Calculated properties

polar orthorhombic HfO2 (Pca2_1, #29), (N_O + Zr_Hf) complex, charge +1, at a 3-fold site of O, C1 symmetry, atom: the defect's N, with 1 O, 3 Hf and 1 Zr as neighbours; r2SCAN meta-GGA (remark: the structure may be metastable in r2SCAN); largest principal self-force constant with all other atoms frozen 24.0 eV/Å²; second-largest eigenvalue of the single-atom Hessian (all other atoms frozen) 15.8 eV/Å²; smallest eigenvalue of the on-site force-constant matrix with all other atoms held fixed 9.55 eV/Å²
SiH3CH3(ads) → SiH2CH3(ads) + H(ads) on Mo3Si(110) (Si termination, I precoverage 5.9 nm⁻²), 1.35 nm² cell; harmonic transition-state theory on rev-vdW-DF2 (remark: this method missed its lab check on clean surfaces' barriers; the layer rearranges into a higher form than its reference, and a lower one may exist; getting through the layer probably has a higher barrier); log10 k_fwd (s⁻¹) at 200 °C 6.7; log10 k_fwd (s⁻¹) at 300 °C 7.3; log10 k_fwd (s⁻¹) at 400 °C 7.7; log10(k_rev/s⁻¹) at 300 °C, per site at unit coverages 11.2; base-10 logarithm of the reaction probability per incident gas molecule at 300 °C, if not blocked by the layer -5.8
monoclinic ZrO2 (P21/c), Nb on Zr's site next to interstitial F, charge -1, spin 1/2, about C1 symmetry, nucleus: Nb with 7 O at 1.97 to 2.39 Å, part of the defect and with the most spin; PBEsol on HSE06 geometries; site spin magnetisation (Voronoi-cell integration) 0.663 electrons
the reaction Al(CH3)3Cl* + CoCl* → Al(CH3)2Cl* + Co(CH3)Cl* on Co(0001); optB88-vdW//rev-vdW-DF2 (remark: the same calculation in rev-vdW-DF2 missed its lab check; a bond is so stretched that an adsorbate may be little more than its pieces; the barrier may be far too high, as the path may not begin at the reactant's lowest pose; only an estimate, as no saddle converged; a reactant or product has no intact minimum); E_act vs. separately adsorbed reactants 0.51 eV
cubic hafnium carbide HfC (Fm-3m, #225), vacancy-mediated palladium diffusion, on C's site, paired with a vacancy of C; PBEsol on r2SCAN geometries (remark: the same calculation in r2SCAN missed its lab check); diffusion activation energy at constant vacancy concentration 3.30 eV
product complex of the gas-phase protolysis Ir(MeCp)(cod) + N2H4 → Ir(NH2NH)(cod) + MeCpH, singlet; MeCpH: 1-methylcyclopentadiene, cod: 1,5-cyclooctadiene; PW6B95-D3(BJ)//ωB97X-D3(BJ) (remark: not checked against measurements); enthalpy at 298 K with respect to the infinitely separated reactants 89.2 kJ/mol
an extra Mn atom in organosilicate glass (SiCOH) with two methyl groups to three Si, charge 0, mean over cells' lowest sites; PBEsol on r2SCAN geometries (remark: not checked against measurements; the glass is a bond-switching model); heat of solution relative to bulk Mn 3.40 eV; solution energy referenced to the isolated Mn atom -1.15 eV
c-Si, point defect Ta_i, charge +2, 3 unpaired electrons, no free-carrier scattering; HSE06 (partly with r2SCAN force constants) + T-matrix and Boltzmann transport (remark: the same calculation in r2SCAN missed its lab check on dopants that give free carriers; leaves out scattering by the defect's spin or reorientation; rough, as it's largely extrapolated to long waves); lattice thermal conductivity at 300 K for a defect concentration of 1 × 10²¹ cm⁻³ 14.6 W/m-K
β-Ga2O3 (C2/m, #12), point defect Se_O, on the O site with 3 Ga neighbours at a mean 1.91 Å, net spin 0 μB at charge +4 and 1 μB at charge +3, in a metastable form at charge +4; DD-r2SCAN (remark: it has rearranged away from the named sites; a lower electronic state was found; one charge is never the lowest (negative U); an unsure charge correction; the host also self-traps holes; such values missed their lab check); vertical optical ionization energy, hole to the valence band, initial charge state +4 4.37 eV
PSG with a cation fraction P/(P + Si) of 1/9 (model Si32P4O74), reaction P-O + HBr → P-Br + H-O of one molecule with one P-O bond, at one 1.54 Å bond picked as typical, with the attacked P bonded to 4 O, and the leaving O to 1 P and 1 Si at an angle of 157° to the bond; r2SCAN+rVV10 (remark: this method missed its lab check on reaction energies; the glass is a bond-switching model); Gibbs free energy of reaction at 25 °C with each gas at 1 bar 1.69 eV; Gibbs free energy of reaction at 400 °C with each gas at 1 bar 2.27 eV; Gibbs free energy of reaction at 900 °C with each gas at 1 bar 3.00 eV
amorphous mixed oxide of indium, gallium and zinc in the atomic proportions 1:3:6, O atom (bonded to 1 In and 2 Ga at 1.86 to 2.09 Å), defect-free, quenched sample 7; HSE06 on r2SCAN geometries (remark: such values missed their lab check; a learned potential made the glass); NQCC C_Q for ¹⁷O 5.94 MHz
gaseous W(OMe)2, name: dimethoxotungsten; binary-encounter-Bethe (BEB) theory on G0W0 levels//ωB97X-D3(BJ) (remark: not checked against measurements; a ground state's spin is unsure); maximum total EI cross section 16.6 Å²; electron energy at which the ionization cross section peaks 70 eV
cubic gallium arsenide GaAs (F-43m, #216), Be interstitial at the As-core 90° Shockley partial dislocation, Burgers vector 1/6⟨112⟩, line along ⟨110⟩, glide plane (111), core structure: glide set, with the double-period reconstruction, one defect per 16.0 Å of line; HSE06 on r2SCAN geometries (remark: not checked against measurements); most stable charge state at the dislocation core with the Fermi level at mid-gap -2 e; most stable charge state in the bulk with the Fermi level at mid-gap 2 e; charge transition level ε(+2/0) in the bulk, relative to the VBM 0.76 eV
hydrogen atom replacing sulfur in a free-standing 1T-PtS2 monolayer; rev-vdW-DF2 (remark: such values missed their lab check); (0/-1) CTL below the CBM 0.30 eV
NH2/H-terminated GaN(10-10) (one NH2 on each surface Ga, one H on each surface N), band of the Si-N stretch of NH bonded to Ga and Si (mixed with the skeletal bend at Si bonded to three C and N; one mode per cell) at the reacting site after the step N-H* + SiMe3(NMe2) → N-SiMe3* + HNMe2, 1.0 nm² cell; r2SCAN+rVV10 (remark: the product may have lower forms); d_avg of the bonds involved in the stretching mode 1.735 angstrom; bond-projected interatomic force constant in Cartesian coordinates 18.9 eV/Å²; participation of the named motion in the band 53 %
amorphous Ta2O5 bearing 4.7 OH groups per square nanometer, C atom (in C9H21O3Ti; bonded to 3 H and C; one of 6 alike) of the adsorbed product of the step O-H* + Ti(OiPr)4 → O-Ti(OiPr)3* + iPrOH, coverage 0.79 per nm²; HSE06 ΔSCF on r2SCAN+rVV10 geometries (remark: its lab check passed, but had no case like this; one small patch, and a learned potential made the glass; the surface is metastable, as it has a lower form; the product may have lower forms); BE(C 1s) relative to E_vac of the surface prior to adsorption (single-line experimental calibration) 289.46 eV